First-principles data

Calculations on 193Ir Mössbauer spectroscopy of tetragonal Rh-Ir-Pt compound Rh12Ir3Pt (P4/mmm) with r2SCAN meta-GGA yield a mean isomer shift against Ir metal of 0.69 mm/s.
With r2SCAN meta-GGA, we obtain for 193Ir Mössbauer spectroscopy of cubic PdIr5S8 (palladium iridium sulfide) (F-43m) a mean isomer shift against Ir metal of -0.47 mm/s.
Calculations on 193Ir Mössbauer spectroscopy of orthorhombic Ti-Rh-Ir compound Ti2RhIr5 (Amm2) with r2SCAN meta-GGA yield a mean isomer shift against Ir metal of 0.78 mm/s.
Calculations on 193Ir Mössbauer spectroscopy of rhombohedral Mg-Hf-Zr-Ir compound MgHf2ZrIr4 (R-3m) with r2SCAN meta-GGA yield a mean isomer shift against Ir metal of 1.09 mm/s.
Calculations on 193Ir Mössbauer spectroscopy of monoclinic Mg-Ir-Ga compound MgIrGa4 (C2/m) with r2SCAN meta-GGA yield a mean isomer shift against Ir metal of 0.01 mm/s.
With r2SCAN meta-GGA, we obtain for 193Ir Mössbauer spectroscopy of tetragonal Ti-Cr-Ir compound Ti3CrIr12 (P4/mmm) a mean isomer shift against Ir metal of 0.71 mm/s.
Calculations on 193Ir Mössbauer spectroscopy of hexagonal Mo-Rh-Ir compound MoRhIr6 (P-6m2) with r2SCAN meta-GGA yield a mean isomer shift against Ir metal of 0.31 mm/s.
With r2SCAN meta-GGA, we obtain for 193Ir Mössbauer spectroscopy of hexagonal Ir-Al compound Ir2Al5 (P63/mmc) a mean isomer shift against Ir metal of 0.50 mm/s.
With r2SCAN meta-GGA, we obtain for 193Ir Mössbauer spectroscopy of tetragonal Ru-Ir-Ga compound RuIr4Ga5 (P4/mmm) a mean isomer shift against Ir metal of -1.23 mm/s.
Calculations on the 193Ir Mössbauer spectrum of LaIr2Si (Cmcm) with r2SCAN meta-GGA yield a mean isomer shift against Ir metal of 0.99 mm/s.
With r2SCAN meta-GGA, we obtain for the 193Ir Mössbauer spectrum of Y2Ir3PdSi4 (P-4m2) a mean isomer shift against Ir metal of 0.92 mm/s.
Calculations on 193Ir Mössbauer spectroscopy of orthorhombic La2Ir3Si5 (lanthanum iridium silicide) (Ibam) with r2SCAN meta-GGA yield a mean isomer shift against Ir metal of 0.46 mm/s.
With r2SCAN meta-GGA, we obtain for 193Ir Mössbauer spectroscopy of monoclinic Ir3Ba2SbO12 (C2) a mean isomer shift against Ir metal of 0.05 mm/s.
With r2SCAN meta-GGA, we obtain for 193Ir Mössbauer spectroscopy of tetragonal La-Mg-Ir-Sn compound La2MgIr3Sn4 (P-4m2) a mean isomer shift against Ir metal of -0.08 mm/s.
With r2SCAN meta-GGA, we obtain for 193Ir Mössbauer spectroscopy of tetragonal Ti-Ir-In compound Ti5Ir4In (P4/mmm) a mean isomer shift against Ir metal of 1.30 mm/s.
With r2SCAN meta-GGA, we obtain for the 193Ir Mössbauer spectrum of TiW2Ir9 (P4/mmm) a mean isomer shift against Ir metal of 0.47 mm/s.
With r2SCAN meta-GGA, we obtain for 193Ir Mössbauer spectroscopy of orthorhombic V-W-Ir compound V3WIr4 (Pmmm) a mean isomer shift against Ir metal of 1.20 mm/s.
With r2SCAN meta-GGA, we obtain for 193Ir Mössbauer spectroscopy of monoclinic Fe-Ru-Ir compound FeRu2Ir6 (C2/m) a mean isomer shift against Ir metal of 0.45 mm/s.
Calculations on the 193Ir Mössbauer spectrum of Zr6Ir7Al16 (Fm-3m) with r2SCAN meta-GGA yield a mean isomer shift against Ir metal of 0.67 mm/s.
With r2SCAN meta-GGA, we obtain for 193Ir Mössbauer spectroscopy of orthorhombic MgIr3B4 (magnesium iridium boride) (Cmcm) a mean isomer shift against Ir metal of -0.04 mm/s.
With r2SCAN meta-GGA, we obtain for the 193Ir Mössbauer spectrum of Mg2Ir3Zn3 (Amm2) a mean isomer shift against Ir metal of -0.20 mm/s.
With r2SCAN meta-GGA, we obtain for 193Ir Mössbauer spectroscopy of orthorhombic Sr-Ir-In compound SrIr6In6 (Immm) a mean isomer shift against Ir metal of -0.80 mm/s.
Calculations on the 193Ir Mössbauer spectrum of Sc2Ir5InB2 (P4/mbm) with r2SCAN meta-GGA yield a mean isomer shift against Ir metal of -0.29 mm/s.
Calculations on 193Ir Mössbauer spectroscopy of tetragonal La2VIr3P4 (lanthanum vanadium iridium phosphide) (P-4m2) with r2SCAN meta-GGA yield a mean isomer shift against Ir metal of 0.15 mm/s.
With r2SCAN meta-GGA, we obtain for 193Ir Mössbauer spectroscopy of monoclinic Sc-Ta-Ir compound ScTaIr2 (Pm) a mean isomer shift against Ir metal of 1.35 mm/s.
With r2SCAN meta-GGA, we obtain for 193Ir Mössbauer spectroscopy of tetragonal V-Co-Ir compound V5CoIr4 (P4/mmm) a mean isomer shift against Ir metal of 1.31 mm/s.
With r2SCAN meta-GGA, we obtain for 193Ir Mössbauer spectroscopy of rhombohedral Ba4HfIr3O12 (barium hafnium iridium oxide) (R-3m) a mean isomer shift against Ir metal of -0.93 mm/s.
Calculations on 193Ir Mössbauer spectroscopy of tetragonal Sc-Ru-Ir compound Sc4RuIr3 (I4/mmm) with r2SCAN meta-GGA yield a mean isomer shift against Ir metal of 1.18 mm/s.
With r2SCAN meta-GGA, we obtain for 193Ir Mössbauer spectroscopy of hexagonal Mn-Ir-Ga compound MnIrGa (P-62m) a mean isomer shift against Ir metal of 0.31 mm/s.
Calculations on 193Ir Mössbauer spectroscopy of tetragonal Ga2Ir2CoMnTi2 (P-4m2) with r2SCAN meta-GGA yield a mean isomer shift against Ir metal of 0.71 mm/s.
With r2SCAN meta-GGA, we obtain for 193Ir Mössbauer spectroscopy of orthorhombic Mg-Rh-Ir compound MgRhIr2 (Imma) a mean isomer shift against Ir metal of 0.46 mm/s.
With r2SCAN meta-GGA, we obtain for the 193Ir Mössbauer spectrum of Ca2Ir5SnSi2 (P4/mbm) a mean isomer shift against Ir metal of -0.41 mm/s.